| formula | symmetry | case | theory | remark | result |
|---|---|---|---|---|---|
| orthorhombic CrISe | Cmcm | - | r2SCAN + SOC | - | orbital moments (spins along a, Se) 0.007 μB; orbital moments (spins along a, I) 0.013 μB; orbital moments (spins along b, I) 0.011 μB |
| orthorhombic AuCs2O4Pd | Amm2 | - | r2SCAN meta-GGA | - | field gradient Vzz (Au) 24.6 ×10²¹ V/m²; field gradient's asymmetry (Au) 0.70; quadrupole coupling size (Au) 325 MHz; highest NQR line (Au) 175 MHz |
| orthorhombic NiPt | Cmcm | - | r2SCAN + SOC | - | magnetic anisotropy constant 0.84 MJ/m³; magnetic anisotropy energy 0.14 meV per magnetic atom; magnetic anisotropy field 3.4 T; magnetic hardness parameter 1.68; bound on the energy product 74 kJ/m³ |
| Mn3CoRu2As3 | Amm2 | - | r2SCAN + SOC | - | orbital moments (spins along c, Co) 0.009 μB |
| Ti4CrAu3 | P4/mmm | - | r2SCAN + SOC | - | orbital moments (spins along c, Cr) -0.008 μB; orbital moments (spins along a, Cr) -0.006 μB |
| triclinic AuBr7Te | P-1 | Au-197 Mossbauer data | r2SCAN+rVV10 | - | quadrupole splitting (Au) 0.49 mm/s; field gradient Vzz (Au) 4.31 ×10²¹ V/m²; field gradient's asymmetry (Au) 0.67 |
| rhombohedral Br8Co2CsPb | R-3 | - | r2SCAN meta-GGA | - | mean spins with what they induce (Co) 3.48 μB |
| tetragonal CaO8V2Zr | I-4m2 | point defect Va(O), Wyck. 8i, x/a = 0.32, y/b = 0, z/c = 0.06 | HSE06 hybrid DFT | further charges may be stable | transition level above valence band (+1/0) 3.47 eV; transition level below conduction band (+1/0) 0.51 eV |
| luzonite-type As4Ga3In | - | point defect Va(Ga) | HSE06 hybrid DFT | further charges may be stable | transition level above valence band (+1/-2) 0.61 eV; transition level below conduction band (+1/-2) 0.38 eV; transition level above valence band (-2/-3) 0.66 eV; transition level below conduction band (-2/-3) 0.34 eV |
| Ba3Pt2Zn4 | C2/m | - | r2SCAN meta-GGA | - | field gradient Vzz (Pt) 18.0 ×10²¹ V/m²; field gradient's asymmetry (Pt) 0.94 |
| MgSe2O5 | Pbcn | V on Mg's site | r2SCAN with HSE06 band edges | - | transition level above valence band (+2/+1) 0.94 eV; transition level below conduction band (+2/+1) 3.45 eV; transition level above valence band (+1/0) 2.73 eV; transition level below conduction band (+1/0) 1.67 eV; transition level above valence band (0/-2) 3.41 eV; transition level below conduction band (0/-2) 0.99 eV |
| tetragonal MnSi2TiY2 | P-4m2 | - | r2SCAN meta-GGA | - | electrons per atom (filled shells, Si 3p) 3.3; band centre from the Fermi level (filled shells, Si 3p) -2.55 eV |
| orthorhombic CuIrLa2 | Amm2 | - | r2SCAN meta-GGA | - | field gradient Vzz (Ir) -16.5 ×10²¹ V/m²; field gradient's asymmetry (Ir) 0.79; quadrupole coupling size (Ir) 325 MHz; highest NQR line (Ir) 179 MHz |
| tetragonal Ba3Ge2 | P4/mbm | - | r2SCAN meta-GGA | - | resistivity times mean free path along worst axis 57.3 ×10⁻¹⁶ Ω m² |
| trigonal Fe2GaO9Sr3 | P-3m1 | - | r2SCAN meta-GGA | - | spin wave stiffness 248 meV Å²; exchange stiffness 4.1 pJ/m |
| monoclinic Cu2MnSe2SnTe2 | C2 | - | r2SCAN+rVV10 | - | rms displacement at 298 K (Sn, a) 0.107 Å; rms displacement at 298 K (Sn, b) 0.112 Å; rms displacement at 298 K (Sn, c) 0.112 Å; rms displacement at 298 K (Te, a) 0.114 Å; rms displacement at 298 K (Te, b) 0.114 Å; rms displacement at 298 K (Te, c) 0.115 Å |
| orthorhombic InMnScSe3 | Cmcm | - | r2SCAN + SOC | - | orbital moments (spins along [−0.16 1 0], Mn) 0.023 μB; orbital moments (spins along [1 0.01 0], Mn) 0.021 μB |
| monoclinic Ca2Ir2Sn | C2/c | Ir-193 Mossbauer data | r2SCAN meta-GGA | - | quadrupole splitting (Ir) -2.40 mm/s; field gradient Vzz (Ir) -14.5 ×10²¹ V/m²; field gradient's asymmetry (Ir) 0.69 |
| monoclinic Ba4IrSn | C2/c | Ir-193 Mossbauer data | r2SCAN meta-GGA | - | quadrupole splitting (Ir) -3.07 mm/s; field gradient Vzz (Ir) -19.9 ×10²¹ V/m²; field gradient's asymmetry (Ir) 0.08 |
| monoclinic AuGa2Sr8 | Cm | - | r2SCAN meta-GGA | - | field gradient Vzz (Au) 18.2 ×10²¹ V/m²; field gradient's asymmetry (Au) 1; quadrupole coupling size (Au) 241 MHz; highest NQR line (Au) 139 MHz; field gradient's asymmetry (Ga) 0.32 |
| monoclinic CrO6RuSr2 | C2/m | - | r2SCAN + SOC | - | magnetic anisotropy constant 0.094 MJ/m³; magnetic anisotropy energy 0.035 meV per magnetic atom |
| monoclinic HNdO5S | P21/c | point defect H(i), under the most favorable growth conditions for the defect | r2SCAN with HSE06 band edges | - | formation energy with Fermi level at valence band top (charge -1) 6.63 eV |
| orthorhombic Co2GeSc2 | Immm | - | r2SCAN + SOC | - | magnetic anisotropy constant 0.44 MJ/m³; magnetic anisotropy energy 0.11 meV per magnetic atom |
| tetragonal IrRuY2 | P4/mmm | Ir-193 Mossbauer data | r2SCAN meta-GGA | - | quadrupole splitting (Ir) -1.08 mm/s; field gradient Vzz (Ir) -7.00 ×10²¹ V/m²; field gradient's asymmetry (Ir) 0.00 |